crystal, method, μ_0M_s [T]
C-type VP3O9, r2SCAN+U, 0.15